formula	symmetry	case	method	remark	result
VCo3Al2	P4/mmm	+1.2% uniaxial strain along [001]	r2SCAN	-	magnetic moment 0.38 Bohr magnetons per atom
Mg3Si2Y3Zn	P-62m	-	r2SCAN	-	electronic DOS in a window of about ±0.2 eV centered on the Fermi energy 0.476 states/eV per atom
Mg2Sc2Zn	I4/mmm	-	HSE06	-	atomic volume 21.4 Å³/atom
AgHf2Pd	Fm-3m	-	MACE-MPA-0 (machine-learned potential)	-	lowest optical-branch frequency at the BZ center (negative for an imaginary mode) -35.02 cm^-1
CCoMgNi2	P4/mmm	-	SCAN	doubtful: it includes the strain energy of another functional's geometry	E_f -0.07 eV per atom
Ga8Se7Te	P3m1	-	PBEsol+D3	-	effective mass of electrons 0.11 m0
PtCuAl2	I-4m2	-	r2SCAN	-	E_f -0.65 eV per atom
As2Ga4PSb	I-4	-	PBEsol	-	transverse sound velocity vt of the polycrystalline aggregate 2.831 km/s; ΘD (elastic) 327.2 K
PbSiSnSr2	Pm	ε_biax = +2.4% in the (010) plane	r2SCAN	-	length of lattice vector a 4.274 angstrom; b 4.699 angstrom; lattice parameter c 8.347 angstrom; density 5.418 g/cm³; average distance from each atom to its closest neighbor 2.998 angstrom; shortest Pb nearest-neighbour distance 2.736 angstrom
Si4As7N	R3	-	r2SCAN	-	atomic volume 17.0 Å³/atom
antiperovskite InNTi3	-	ε_biax = -1% in the (001) plane	vdW-DF3-opt1	without LO-TO splitting	highest optical phonon frequency at Γ 622 cm^-1
AlSbSe3	C2/m	-	HSE06+D3(BJ)	-	atomic volume 26.2 Å³/atom